Formula & Space group & System & Method & Remark & Result \\
\hline
substitutional niobium on an titanium site in a-Ti42C17N41 & - & mean over sites & r2SCAN meta-GGA & a learned potential made the glass & net atomic charge of Nb from Bader analysis 1.98 e; Bader region volume of the Nb atom 11.2 Å^3; local magnetic moment of Nb 0.0 μB; minimum interatomic distance to Nb 2.03 angstrom \\
elemental ruthenium & Fm-3m, No. 225 & Ru-site Nb at the (111) ISF & r²SCAN (VASP) & - & Bader charge on Nb at the site closest to the fault plane 1.3 e; minimum Nb–Ru separation for the site nearest the fault plane 2.654 angstrom; distance of the Nb atom from its nominal position when occupying the site nearest the fault plane 0.01 angstrom; Bader charge on Nb in the bulk-like region far from the fault 1.3 e; shortest Nb–Ru bond length far from the fault 2.714 angstrom; Nb off-site displacement (far from the fault plane) 0.00 angstrom \\
Nb atom dissolved interstitially in amorphous Ta36Si14N50 & - & relaxed from the largest voids, mean over sites & r2SCAN meta-GGA & a learned potential made the glass & QTAIM charge of Nb at the saddle point of the hop with the smallest migration barrier 1.68 e; Nb Bader volume in the transition state for the lowest-barrier migration hop 12.7 Å^3; magnetic moment of Nb at the saddle point of the jump with the lowest migration barrier 0.2 μB; nearest-neighbor distance of Nb at the saddle point of the lowest-barrier hop 2.01 angstrom \\
one Nb atom on free-standing pristine monolayer 1T-HfS2 & - & where it lands & r²SCAN+rVV10 & - & net atomic charge of Nb from Bader analysis 1.09 e; Hirshfeld magnetic moment of Nb 0.58 μB; net spin magnetization 1 μB; minimum Nb–S distance 2.35 angstrom; minimum Nb–Hf distance 3.01 angstrom \\
bare alpha-Al2O3 (0001) & - & Nb atom (in Cl4Nb; bonded to 4 Cl, and to 3 O of the surface) of reacted NbCl5 (split into Cl4Nb (on Al and O) and Cl (on Al)), coverage 0.73 per nm² & r²SCAN on r²SCAN+rVV10 geometries & other products may be lower & atoms-in-molecules (AIM) charge on Nb in the ground state 2.52 e \\
free-standing monolayer h-BN with a four-atom hole (one N and its three neighbours) whose 6 rim atoms each carry one H, plus one adsorbed Nb atom & - & where it lands & r²SCAN+rVV10 & - & net atomic charge of Nb from Bader analysis 0.20 e; Hirshfeld magnetic moment of Nb 4.25 μB; net spin magnetization 5 μB; minimum Nb–N distance 2.36 angstrom; minimum Nb–B distance 2.61 angstrom \\
one Nb atom on free-standing monolayer 1T-PtSe2 with one Se vacancy in the upper face & - & where it lands from below & r²SCAN+rVV10 & - & net atomic charge of Nb from Bader analysis 1.15 e; Hirshfeld magnetic moment of Nb 1.91 μB; net spin magnetization 5 μB; minimum Nb–Se distance 2.42 angstrom; minimum Nb–Pt distance 3.02 angstrom \\
one Nb atom on free-standing monolayer 1H-TaS2 with O in place of one S of the upper face & - & where it lands from above & rev-vdW-DF2 & - & net atomic charge of Nb from Bader analysis 1.26 e; Hirshfeld magnetic moment of Nb 0.00 μB; net spin magnetization 0 μB; minimum Nb–O distance 1.95 angstrom; minimum Nb–S distance 2.34 angstrom; minimum Nb–Ta distance 2.75 angstrom \\
single Nb atom on free-standing monolayer 1H-MoS2 with a single Mo vacancy & - & where it lands & r²SCAN+rVV10 & - & net atomic charge of Nb from Bader analysis 1.72 e; Hirshfeld magnetic moment of Nb 0.13 μB; net spin magnetization 1 μB; minimum Nb–S distance 2.44 angstrom; minimum Nb–Mo distance 3.19 angstrom \\
one Nb atom on a substrate-free 1H-WSe2 single layer with an isolated Se vacancy in the upper atomic plane of Se & - & where it lands from above & r²SCAN+rVV10 & - & net atomic charge of Nb from Bader analysis 0.82 e; Hirshfeld magnetic moment of Nb 0.83 μB; net spin magnetization 1 μB; minimum Nb–W distance 2.63 angstrom; minimum Nb–Se distance 2.98 angstrom \\
aluminium & Fm-3m, No. 225 & decohesion at a (111) layer of niobium atoms substituting for aluminum, 3.63 Nb per nm² or 1 per 4 primitive cells of the plane, neutral cell, cut between atomic planes 2.30 Å apart, with Nb in the crystal before cleaving & r2SCAN meta-GGA & - & q_Bader(Nb) -0.19 e; minimum Nb-Al distance 2.82 angstrom; elongation along the sheet normal 0.03 angstrom \\
single Nb atom on freestanding graphene with a four-atom vacancy (one C atom and its three neighbours missing) & - & where it lands & r²SCAN+rVV10 & - & net atomic charge of Nb from Bader analysis 1.67 e; minimum Nb–C distance 2.12 angstrom \\
cassiterite (tin(IV) oxide) & - & Nb atom occupying a Sn lattice site next to a N atom occupying an O lattice site (Nb_Sn–N_O), charge 0, atom: Nb with 1 N at 1.86 Å and 5 O at 2.02 to 2.19 Å, part of the defect & r2SCAN meta-GGA & - & QTAIM atomic charge of Nb in the ground state 2.75 e \\
single Nb atom on freestanding pristine monolayer GaSe & - & where it lands & r²SCAN+rVV10 & - & net atomic charge of Nb from Bader analysis 0.57 e; Hirshfeld magnetic moment of Nb 3.73 μB; net spin magnetization 5 μB; minimum Nb–Se distance 2.64 angstrom \\
Mo & Im-3m & Nb on Mo's site at the top of the slip by 1/2[11-1] on (112) & r2SCAN meta-GGA & - & Bader charge on Nb at the site closest to the fault plane 0.64 e; shortest interatomic distance from Nb at the site adjacent to the fault plane (closest site) 2.745 angstrom; Bader charge on Nb in the bulk-like region far from the fault 0.68 e; nearest-neighbor distance of Nb far from the fault 2.748 angstrom; relaxation volume at a bulk-like site far from the fault plane 2.0 Å^3 \\
TiSi2 & Fddd & Nb migration by the interstitial mechanism, axes a < b < c & r2SCAN meta-GGA & - & Q_Bader(Nb), lowest-energy state 0.72 e; local magnetic moment on Nb in the most stable configuration 0.0 μB; defect-induced volume change upon relaxation, lowest-energy state 25.1 Å^3; shortest Nb–Ti interatomic distance in the most stable configuration 2.55 angstrom; shortest Nb–Si interatomic distance in the most stable configuration 2.55 angstrom \\